Computed values

Crystal & Symmetry & System & Theory & Remark & Principal ²⁷Al hyperfine coupling of smallest magnitude [MHz] & Intermediate-magnitude principal component of A(²⁷Al) [MHz] & Largest-magnitude principal component of A(²⁷Al) [MHz] \\
\hline
wurtzite AlN & P63mc & C on N's site next to Zr on Al's site, charge +1, spin 1/2, about C3v symmetry, nucleus: Al with 4 N at 1.89 Å, 4.26 Å from the atom with the most spin, mean of 6 alike & HSE06 & the isotropic part lacks core polarization & -0.27 & -0.56 & 1.19 \\
zircon (ZrSiO4) & - & vacancy–Al complex (VO–AlSi), charge +2, spin 1/2, about C1 symmetry, nucleus: Al with 4 O at 1.69 to 1.85 Å, part of the defect, 2.83 Å from the atom with the most spin & HSE06 & the isotropic part lacks core polarization & -0.77 & -0.79 & 1.52 \\
α-alumina & - & Ca–C complex (CaAl–CAl), charge +1, spin 1/2, about C1 symmetry, nucleus: Al with 6 O at 1.84 to 1.97 Å, 3.85 Å from the atom with the most spin & HSE06 & a lower, rearranged state exists; the isotropic part lacks core polarization & 7.47 & 7.60 & 18.4 \\
rutile germanium dioxide & - & Al–Al complex (AlGe–AlGe), charge 0, spin 1, about Cs symmetry, nucleus: Al with 6 O at 1.85 to 2.02 Å, part of the defect, 2.02 Å from the atom with the most spin & HSE06 & the isotropic part lacks core polarization & -5.82 & -7.18 & -7.55 \\